With DD-PBE0 on HSE06 geometries, we obtain for Tc substituting for Si in β-Si3N4 (charge 0, spin 1/2, about Cs symmetry, nucleus: Tc with 4 N at 1.87 to 2.02 Å, part of the defect and with the most spin) (remark: not checked against measurements) an e²qQ/h of ⁹⁹Tc of 34.6 MHz.
With PBEsol on HSE06 geometries, we obtain for Tc substituting for Ti in tetragonal SrTiO3 (charge +1, spin 1, about C1 symmetry, nucleus: Tc with 6 O at 1.89 to 2.01 Å, part of the defect and with the most spin) (remark: not checked against measurements; some of the distortion may be the host's own) an e²qQ/h of ⁹⁹Tc of 16.9 MHz.